Calculated properties

Q: What does rev-vdW-DF2 give for BH2 adsorbed on Ru(10-15) precovered with 1.8 acac per nm² (1.69 nm² cell, acac: acetylacetonate)?
A: The net adsorbate charge (Bader partitioning of the electron density) is -0.19 e, the work function change upon adsorption, ΔΦ is 0.34 eV and the top harmonic vibrational frequency of the adsorbed species is 1812 cm^-1.

Task: estimate the rev-vdW-DF2 result for CH3CHCHC adsorbed on Ir(100).
Answer: net adsorbate charge (Bader partitioning of the electron density) -0.29 e, ΔΦ (after minus before adsorption) at one adsorbate per 1.19 nm² -0.66 eV and top harmonic vibrational frequency of the adsorbed species 3025 cm^-1

Q: What does r²SCAN+rVV10 give for B₂H₆ on amorphous HfO₂ (6.7 F per nm²) (intact molecule, surface coverage 0.84 nm^-2) (remark: one small patch, and a learned potential made the glass; the surface is metastable, as it has a lower form)?
A: The Bader net charge on the adsorbed molecule or its fragments is 0.03 e and the vacuum energy level shift on adsorption is -0.29 eV.